First-principles data

| compound | system | method | result |
|---|---|---|---|
| transition state for the gas-phase protolysis reaction GeCl$_{4}$ + CH$_{3}$CH$_{2}$OH → GeCl$_{3}$OCH$_{2}$CH$_{3}$ + HCl | singlet-state reaction | ωB97X-D3(BJ) | Ge-Cl distance (breaking bond) 2.74 Å; Mayer bond order of the breaking Ge–Cl bond 0.41; H-O distance (breaking bond) 1.14 Å; Mayer bond order of the breaking H–O bond 0.52; forming Ge–O bond length 1.85 Å; Mayer bond order of the incipient Ge···O bond 0.76 |
| intermediate in the homogeneous gas-phase conversion of GeCl(NH$_{2}$)$_{3}$ and NH$_{3}$ into Ge(NH$_{2}$)$_{4}$ and HCl via protolysis | spin multiplicity 1, reacting bonds limited to the existing H-N and the new Ge-N | ωB97X-D3(BJ) | Ge–Cl separation for the bond that undergoes scission in the reaction 3.22 Å; Mayer bond index of the Ge-Cl bond that the reaction cleaves 0.19; H–N separation for the bond that undergoes scission in the reaction 1.08 Å; Mayer bond index of the H-N bond that the reaction cleaves 0.79; separation of the germanium and nitrogen atoms between which the reaction forms a bond 1.96 Å; bond order (Mayer) of the Ge–N bond formed on going from reactants to products 0.73 |